Task: estimate the ωB97M-V//ωB97X-D3(BJ) result for gaseous MgCp(SiMe3) (name: (cyclopentadienyl)(trimethylsilyl)magnesium).
Answer: Si 3p weight in the hole orbital created by vertical ionization 48 %, Mg 3s weight in the hole orbital created by vertical ionization 21 %, C 2p weight in the hole orbital created by vertical ionization 12 %, H 1s weight in the hole orbital created by vertical ionization 9 %, Si 3s weight in the hole orbital created by vertical ionization 5 % and proportion of the orbital losing an electron on vertical ionization that is not described by the free atoms' occupied shells 4 %